Compound & Space group & System & Functional & Remark & Result \\
\hline
a-Si$_{3}$N$_{4}$ with 4.3 NH$_{2}$ sites and 4.3 NH sites per nm² of surface & - & surface N atom (bonded to H and Si, and to O of the adsorbate; 0.6 Å below the adsorbate-free surface's top heavy atom) beside adsorbed atomic O, coverage 0.86 per nm² & r2SCAN ΔSCF on r2SCAN+rVV10 geometries & its lab check passed, but had no case like this; one small patch, and a learned potential made the glass; the surface is metastable, as it has a lower form; a bond of the surface opens; less sure, as electrons probably drifted into a level that the hole pulls down & N 1s binding energy (referenced to the vacuum level of the adsorbate-free surface, calibrated to one measured line) 403.21 eV; ΔE$_{B}$(N 1s) relative to the substrate line 2.19 eV; screening component of the substrate-referenced nitrogen 1s binding-energy shift 0.54 eV \\
O-precovered Ru(0001) (0.25 ML, hcp sites, 2×2) & - & O atom (in CO; bonded to C) of the adsorbed product of the step Ru(dmbd)(CO)3 → Ru(dmbd)(CO)2* + CO* (dmbd = 2,3-dimethylbutadiene), coverage 0.99 per nm² & PBEsol ΔSCF on r2SCAN+rVV10 geometries & not checked against measurements; the product may have lower forms & O 1s binding energy plus the adsorbate-free surface's work function, minus the 1s binding energy of O bonded to C in gas-phase Ru(dmbd)(CO)$_{3}$ -1.90 eV \\
an isolated pair of neutral Mn and Zn atoms & - & lowest electronic state found, head-on collision, by centre-of-mass energy & scalar-relativistic MP2 & not checked against measurements; less sure, as one determinant describes the pair poorly & r$_{min}$(E = 3 eV) 1.963 Å; r$_{min}$(E = 30 eV) 1.270 Å \\
Ag & Fm$\bar{3}$m & Re substituting for Ag at the unstable stacking fault for 1/6[11$\bar{2}$] slip on (111) & PBEsol on r2SCAN geometries & not checked against measurements; this method finds another magnetic state & E$_{seg}$ at the site nearest the fault plane, negative for binding 0.129 eV; minimum segregation energy among sites near the fault, negative if attractive 0.004 eV \\
CoSi$_{2}$ & Fm$\bar{3}$m & random distribution of B on the Si sublattice, 2.9 per 100 lattice sites, or 4% of the Si sites & r2SCAN on PBEsol geometries & - & electronic density of states at the Fermi energy, N(E$_{F}$) 0.30 states/(eV atom) \\
the gas-phase ion-pair formation e⁻ + SnCl(OH)3 → Sn(OH)3⁺ + Cl⁻ + e⁻ & - & - & B2GP-PLYP-D3(BJ)//ωB97X-D3(BJ) & not checked against measurements & 0 K thermochemical limit for the reaction 8.22 eV \\
α-Al2O3 & R-3c & C on Al's site next to Cl on O's site, charge +2, C1 symmetry, local vibrational mode: the highest of 3, mainly a stretch of O-C & r2SCAN & its lab check passed, but had no case like this & ω$_{harm}$ 1466 cm^-1; ω$_{harm}$ (¹²C → ¹³C at the defect's C) 1423 cm^-1; harmonic frequency ω with an O atom 1.29 Å away from the defect's C labeled as ¹⁸O instead of ¹⁶O 1452 cm^-1 \\
single C-for-B substitution adjacent to adsorbed atomic hydrogen in a monolayer of hexagonal BN in vacuum & - & - & rev-vdW-DF2 & the electrons may not be bound; such values missed their lab check & acceptor ionization energy (-/0) 5.35 eV; Fermi-level position of the 0/-1 charge-state transition, with the vacuum level as zero -0.62 eV \\
RuAl & Pm$\bar{3}$m & tin incorporated on the ruthenium sublattice, rich limits set by the pure elements or spontaneous vacancies, ignoring other compounds & PBEsol on r2SCAN geometries & not checked against measurements; may not be converged with the cell's size & dissolution energy of Sn from bulk Sn (Ru-rich) 1.15 eV; dissolution energy of Sn from bulk Sn (Al-rich) -0.10 eV \\
ScHCl & R-3m & r2SCAN structure & r2SCAN + Boltzmann transport with a constant mean free path & this method missed its lab check; without dispersion, so weakly bound layers or chains may lie too far apart; a component's sign depends on the scattering that is assumed; so anisotropic that a polycrystal's value can lie far from the mean; numerically unsure, as it hardly conducts in one direction & ordinary R$_{H}$ at 295 K (H ∥ a, low-field limit, negative if electron-like) -86.6 ×10⁻¹⁰ m³/C; 295 K low-field ordinary Hall coefficient (B along c, electrons negative, holes positive) -22.3 ×10⁻¹⁰ m³/C; orientationally averaged weak-field ordinary Hall coefficient at 295 K -65.2 ×10⁻¹⁰ m³/C \\
ZnInGaO$_{4}$ & R3m & titanium incorporated on the gallium sublattice, ordered model, charge +1, no free-carrier scattering, 1e20 defects/cm³ & PBEsol (partly with r2SCAN force constants) + T-matrix and Boltzmann transport & the same calculation in r2SCAN missed its lab check on dopants that give free carriers; the defect's scattering is probably a little low; the real, disordered material conducts heat much less well & in-plane (⊥ c) lattice thermal conductivity at room temperature 24.7 W/m·K; phonon thermal conductivity parallel to the c-axis at room temperature 18.2 W/m·K \\
germanium Ge-Ge bond oxidation (aqueous, oxidizer H$_{2}$O$_{2}$, cluster model GeH(GeH$_{3}$)(OH)-GeH$_{3}$) & - & 3 further explicit waters, etchant at 1 mol/L, multistep oxidation & ωB97M-V/SMD//B3LYP-D4 & this method missed its lab check; ωB97M-V's barriers for Ge and SiGe are far above those from measured etch rates & contribution of the gas-phase electronic energy to Δ‡G at T = 25 °C 70.8 kJ/mol; implicit-solvent correction to the activation free energy at 25 °C 26.8 kJ/mol; zero-point correction to the Gibbs free energy barrier at 25 °C 0.0 kJ/mol; thermal enthalpy contribution to the Gibbs free energy of activation at 25 °C 0.9 kJ/mol; entropy term (-TΔS) of the free energy barrier at 25 °C 51.7 kJ/mol \\
a-TiO$_{2}$ with an OH site density of 4.1 sites/nm² & - & reaction O-H* + Ru(tmm)(CO)3 → O-Ru(CO)3(tmm·H)* (Ru(tmm)(CO)3 = tricarbonyl(trimethylenemethane)ruthenium) at a full inhibitor layer of ethanol (bound by EtOH + OH* → C2H5O* + H2O; 4.1 per nm²), less one molecule per cell,, 1.46 nm² cell, gas at 10 Pa & transition-state theory on rev-vdW-DF2//r2SCAN+rVV10 & not checked against measurements; one patch of a glass that a learned potential made; the product can fall back, so it assumes a further step that takes 1 s; with estimated vibrations & log₁₀ of the net reaction rate per surface site (s⁻¹) at 150 °C, side reactions ignored -12.8; log₁₀ of the net reaction rate per surface site (s⁻¹) at 250 °C, side reactions ignored -13.0; log₁₀ of the net reaction rate per surface site (s⁻¹) at 350 °C, side reactions ignored -13.2 \\
A-La$_{2}$O$_{3}$ & - & interstitial silver atom & HSE06 & a lower state may be missing; less sure for a partly filled d or f shell; r2SCAN misplaces the host's 4f levels; the host's gap may be too narrow; this method missed its lab check & (2+/3+) defect level above the top of the valence band 0.52 eV; (2+/3+) defect level below the bottom of the conduction band 4.75 eV; (+/2+) defect level above the top of the valence band 0.77 eV; (+/2+) defect level below the bottom of the conduction band 4.50 eV; (-/+) defect level above the top of the valence band 3.99 eV; (-/+) defect level below the bottom of the conduction band 1.28 eV \\
TaCl$_{5}$ adsorbed on H-terminated Si(100)-(2×1) with one H per dimer atom & - & coverage 0.85 per nm², intact & rev-vdW-DF2//r2SCAN+rVV10 & not checked against measurements & adsorption energy, defined as E(adsorbate/surface) − E(surface) − E(free adsorbate) -0.71 eV \\
W$_{2}$C & P$\bar{3}$1m & copper incorporated on the tungsten sublattice & RPBE on r2SCAN geometries & not checked against measurements & defect formation energy of dissolved Cu, chemical potentials fixed by bulk Cu and bulk W 1.15 eV \\
amorphous Si$_{2}$N$_{2}$O with one added K atom & - & charge +1, mean over cells & r2SCAN & a learned potential made the glass & Bader atomic charge of K at the TS of the hop 0.76 e; total magnetic moment at the transition state of migration 0 Bohr magnetons; distance between K and the closest neighboring atom in the activated state of migration 2.19 Å; distortion energy of the amorphous matrix at the saddle point for migration 2.66 eV \\
(100)-(2×1) Si$_{0.5}$Ge$_{0.5}$ with one H on each dimer atom & - & etch step (*Ge)(*GeH)(*Si)SiH + H2O2(g) → (*Ge)(*Si)SiH(OH) + *GeH(OH) (H2O2 breaking the Si-Ge dimer bond), at a site where one Si atom starts bonded to H at 1.49, Si at 2.36, Ge at 2.40, Ge at 2.45 Å, 1.22 nm² cell & ωB97M-V//r2SCAN+rVV10 & not checked against measurements; one random arrangement of the alloy & binding energy of the reactant on the surface before reaction (negative if bound) -0.27 eV; reaction energy referenced to the separated reactants -4.74 eV \\
Zr-doped wurtzite Al$_{0.75}$Sc$_{0.25}$N with Zr on 6.25% of cation sites and charge-compensating vacancies on 2.08% of cation sites & - & stress-free, one quasi-random Al32Sc12Zr3N48 cell, uniform polarization reversal through the layered hexagonal structure & r2SCAN & not checked against measurements & energy barrier to polarisation reversal, ΔE$_{b}$ 96.7 meV per formula unit; energy of the switched state relative to the initial state, with the dopant sites unchanged 9.2 meV per formula unit; P$_{s}$ = ΔP/2 along the c axis 102.4 μC/cm² \\
indium zinc oxide (amorphous, 1 In per 3 Zn) & - & In atom (bonded to 5 O; 3.93 Å from the defect) at an O vacancy (charge +2; the missing O was bonded to 2 In and 2 Zn; nearest metals In at 2.2 Å, Zn at 2.5 Å, Zn at 2.5 Å, In at 2.7 Å and In at 3.2 Å) & r2SCAN & not checked against measurements; a learned potential made the glass; without the cell's charged background, about 0.2 eV higher per unit of positive charge; with the core hole its sign may differ & In 1s binding energy shift without final-state effects, relative to the In average in the defect-free film 0.02 eV; defect-induced initial-state shift in the In 1s binding energy of the same atom -0.17 eV \\
gas-phase reaction Mg(NEt2)2 → Mg(NEt2) + NEt2 & - & - & CCSD(T)//PBE0-D3(BJ) & not checked against measurements & bond-breaking enthalpy at 298 K 306.4 kJ/mol \\
(110) surface of GaAs with one OH group bonded to each outermost gallium and one hydrogen atom to each outermost arsenic & - & band of the O-H stretch of OH bonded to Ga (6 modes per cell), 1.4 nm² cell & r2SCAN+rVV10 & - & mean length of the bonds involved in the stretch 0.964 Å; longitudinal Cartesian force constant between the bonded atoms 49.4 eV/Å² \\
antiphase boundary on (0 0 1) with displacement vector 1/2[1 -1 0] in L12 Al3Lu & - & - & r2SCAN & - & excess volume per area, ΔV/A 0.38 Å; minimum Al-Al distance 2.93 Å; nearest-neighbor Al-Lu distance (shortest) 2.93 Å; minimum Lu-Lu distance 4.15 Å \\
gas-phase reaction SiCl3OCH(CH2N(CH3)2)(CH3) → CH3CHCHN(CH3)CH3 + SiCl3OH & - & - & transition-state theory on ωB97M-V//PBE0-D3(BJ) with Lindemann falloff & this method missed its lab check on main-group rates & log10 of the rate constant in s⁻¹ at 300 °C in 100 Pa of N$_{2}$ -6.8 \\